r2SCAN with HSE06 band edges gives the Pd_Hf defect in HfZrO4 [P21] (atomically ordered alloy) (remark: such peaks were too low in GaN) an emission peak energy for radiative hole capture in charge state -2 of 1.73 eV.
r2SCAN with HSE06 band edges gives the Ru_i defect in orthorhombic perovskite PbZrO3 [Pbam] (remark: a lower state may be missing; such peaks were too low in GaN) an emission peak energy for radiative hole capture in charge state +1 of 1.44 eV.
r2SCAN with HSE06 band edges + a polaron self-interaction correction gives the Sr_Ta defect in LiNbO3-type LiTaO3 (remark: such peaks were too low in GaN) a free-to-bound emission peak (radiative electron capture, initial q = -2) of 2.20 eV.
r2SCAN with HSE06 band edges gives the Au_Zn defect in MgZnO2 [Pmc21] (atomically ordered alloy) (remark: such peaks were too low in GaN; this method missed its lab check on levels) an emission peak energy for radiative hole capture in charge state -1 of 1.54 eV.